Q: What does DFT (LDA) give for polar orthorhombic (Pca21) ZrO2 with Y on 12.5% of the cation sites and Ta on 12.5% of the cation sites (fully relaxed, single Zr24Y4Ta4O64 SQS) (remark: not checked against measurements)?
A: The mean optical permittivity is 5.47.

Task: estimate the HSE06 on r²SCAN geometries result for an O atom (bonded to 2 In and 2 Zn; 2.90 Å from the defect) at an O vacancy holding two H (charge 0; as two H on metals; the missing O was bonded to 4 In; nearest metals In at 2.3 Å, In at 2.6 Å, In at 2.6 Å, In at 2.8 Å and Zn at 3.0 Å) in amorphous In-Zn oxide (In:Zn = 1:2) (remark: such values missed their lab check; a learned potential made the glass).
Answer: quadrupole coupling C_Q of ¹⁷O -2.02 MHz

Q: What does transition-state theory on r²SCAN+rVV10 give for the reaction N-H* + MoO2Cl2 → N-MoO2Cl* + HCl at a full inhibitor layer of CF3COOH (bound by CF3COOH + NH2* → C2O2F3* + NH3; 3.4 per nm²) on amorphous Si3N4 with 4.3 NH2 and 4.3 NH per nm² (1.16 nm² cell, gas at 10 Pa) (remark: not checked against measurements; its edge-sharing tetrahedra may be unusually reactive; one patch of a glass that a learned potential made; the slab has a lower form; with estimated vibrations)?
A: The log10 of the net rate per site in s⁻¹, ignoring competing reactions (250 °C) is -5.7, the log10 of the net rate per site in s⁻¹, ignoring competing reactions (400 °C) is -4.6 and the log10 of the net rate per site in s⁻¹, ignoring competing reactions (550 °C) is -3.8.

Q: What does PBEsol ΔSCF on r²SCAN+rVV10 geometries give for a surface Ti atom (bonded to H and 8 Si, and to C and Al of the adsorbate; 0.1 Å above the adsorbate-free surface's top heavy atom) beside intact adsorbed AlMe2(OiPr) on bare C54-TiSi2(001) (coverage 0.64 per nm²) (remark: its lab check passed, but had no case like this; the thin slab distorts; the surface is metastable, as it has a lower form; its calibration, in a metal, may not carry over; a bond of the surface opens)?
A: The core-level Ti 2p3/2 binding energy (from the Fermi level, calibrated to one measured line) is 453.99 eV.